Crystal & Symmetry & System & Theory & Remark & Result \\
\hline
NiSn & No. 191 & (10$\bar{1}$1) face, 11.4 Å film & DFT-r2SCAN & - & density of states within about 0.2 eV of the Fermi energy 0.603 states/eV per atom \\
Ru$_3$PtNi$_2$ & No. 51 & (100) face, 5.6 Å film & HSEsol & - & density of states within about 0.2 eV of the Fermi energy 0.945 states/eV per atom \\
Ba$_2$NbO$_4$ & No. 139 & (001) face, 6.6 Å film & DFT-PBEsol & - & density of states within about 0.2 eV of the Fermi energy 0.544 states/eV per atom \\
CaYRh$_4$Sn$_2$ & No. 187 & - & r2SCAN+SOC & - & density of states within about 0.2 eV of the Fermi energy 0.598 states/eV per atom \\
Zn2InAl2 & I4/mmm & (100) surface, 5.9 Å film & DFT-PBEsol & - & density of states within about 0.2 eV of the Fermi energy 0.537 states/eV per atom \\
CsRh$_2$As$_2$ & No. 139 & (101) face, 3.8 Å film & TM & doubtful & density of states within about 0.2 eV of the Fermi energy 1.022 states/eV per atom \\
AuPt₂Te₃ (0001) & P3̄m1 & film thickness 15.3 Å & DFT-HSE06 & - & density of states within about 0.2 eV of the Fermi energy 0.192 states/eV per atom \\
Ga$_3$Al$_2$N$_2$Sb$_3$ & No. 8 & - & vdW-DF3-opt2 & - & density of states within about 0.2 eV of the Fermi energy 0.104 states/eV per atom \\
RhCu$_5$ & No. 123 & (110) face, 7.3 Å film & r2SCAN+rVV10 & doubtful & density of states within about 0.2 eV of the Fermi energy 0.794 states/eV per atom \\
MgLa$_2$Y & No. 119 & (100) face, 9.9 Å film & vdW-DF-cx & - & density of states within about 0.2 eV of the Fermi energy 1.616 states/eV per atom \\
AgCuSb & No. 139 & (001) face, 12.6 Å film & DFT-r2SCAN & - & density of states within about 0.2 eV of the Fermi energy 0.375 states/eV per atom \\
Zr$_2$CoSi & No. 26 & (010) face, 10.6 Å film & optB88-vdW & - & density of states within about 0.2 eV of the Fermi energy 1.038 states/eV per atom \\
LiRuO3 & Pnma & (100) surface, 10.3 Å film & DFT-HSE06 & - & density of states within about 0.2 eV of the Fermi energy 0.337 states/eV per atom \\
LaNi2Si2 & P4/nmm & (100) surface, 4.0 Å film & DFT-r2SCAN & - & density of states within about 0.2 eV of the Fermi energy 0.617 states/eV per atom \\
Zr$_2$RhNi$_6$ & No. 12 & (001) face, 12.0 Å film & DFT (LDA) & - & density of states within about 0.2 eV of the Fermi energy 1.241 states/eV per atom \\
HfNi2Si2 & P4/nmm & (100) surface, 3.7 Å film & DFT-PBEsol & doubtful & density of states within about 0.2 eV of the Fermi energy 0.648 states/eV per atom \\
Nb$_2$PtAl$_3$ & No. 194 & (10$\bar{1}$0) face, 13.5 Å film & BEEF-vdW & - & density of states within about 0.2 eV of the Fermi energy 0.533 states/eV per atom \\
Ca$_3$Ga$_4$Al$_2$ & No. 12 & - & DFT (LDA) & - & density of states within about 0.2 eV of the Fermi energy 0.392 states/eV per atom \\
YCoSb$_2$ & No. 129 & (101) face, 7.8 Å film & DFT (LDA) & - & density of states within about 0.2 eV of the Fermi energy 0.723 states/eV per atom; DOS spin polarization near E$_F$ -2.42 %; max. atomic spin moment m$_s$ 0.580 μ_B \\
ScTiIrNi & No. 216 & (110) face, 6.6 Å film & DFT-r2SCAN & - & density of states within about 0.2 eV of the Fermi energy 0.800 states/eV per atom \\
Sc5Bi4Se & I4/mmm & (001) surface, 14.6 Å film & r2SCAN+SOC & - & density of states within about 0.2 eV of the Fermi energy 0.291 states/eV per atom \\
V$_5$Mo$_2$ & - & (100)-oriented film, about 9 Å thick ({332} on the underlying cubic axes) & MS-PBEl & - & density of states within about 0.2 eV of the Fermi energy 1.033 states/eV per atom \\
PdBaGeSi₂ (100) & I4mm & film thickness 4.4 Å & DFT-r2SCAN & doubtful & density of states within about 0.2 eV of the Fermi energy 0.483 states/eV per atom \\
SrAuCuSi$_2$ & No. 119 & (100) face, 6.4 Å film & WC & doubtful & density of states within about 0.2 eV of the Fermi energy 0.380 states/eV per atom \\